ωB97X-D3(BJ) run on gaseous HfCpCl3⁺, doublet, cation of: trichloro(cyclopentadienyl)hafnium finished: zero-point energy = 2.341 eV
ωB97X-D3(BJ) run on gaseous SOF4⁻, doublet, anion of: thionyl tetrafluoride finished: zero-point energy = 0.365 eV, lowest harmonic wavenumber = 188 cm-1, highest harmonic wavenumber = 1286 cm-1
ωB97X-D3(BJ) run on gaseous CH2Cl, name: chloromethyl radical finished: zero-point energy = 0.625 eV
ωB97X-D3(BJ) run on gaseous Sr(allyl)2⁺, doublet, cation of: bis(allyl)strontium finished: zero-point energy = 3.714 eV
ωB97X-D3(BJ) run on gaseous SnCl2(CO)⁺, doublet, cation of: carbonyldichlorotin finished: zero-point energy = 0.248 eV, lowest harmonic wavenumber = 57 cm-1, highest harmonic wavenumber = 2348 cm-1
ωB97X-D3(BJ) run on gaseous SnF2(NH2)⁻, singlet, anion of: amidodifluorotin finished: zero-point energy = 0.746 eV, lowest harmonic wavenumber = 72 cm-1, highest harmonic wavenumber = 3578 cm-1
ωB97X-D3(BJ) run on gaseous TaF3Cl2⁺, doublet, cation of: dichlorotrifluorotantalum finished: zero-point energy = 0.258 eV, lowest harmonic wavenumber = 28 cm-1, highest harmonic wavenumber = 786 cm-1
ωB97X-D3(BJ) run on gaseous CrO2F⁻, triplet, anion of: fluorodioxochromium finished: zero-point energy = 0.205 eV
ωB97X-D3(BJ) run on gaseous Sb(NH2)⁺, doublet, cation of: amidoantimony finished: zero-point energy = 0.676 eV
ωB97X-D3(BJ) run on gaseous Fe(CO)4(SMe2)⁺, doublet, cation of: tetracarbonyl(dimethyl sulfide)iron finished: zero-point energy = 3.060 eV
ωB97X-D3(BJ) run on gaseous Al(SiMe3)Cl2, name: dichloro(trimethylsilyl)aluminium finished: zero-point energy = 3.147 eV
ωB97X-D3(BJ) run on gaseous BiOF⁻, doublet, anion of: fluorooxobismuth finished: zero-point energy = 0.084 eV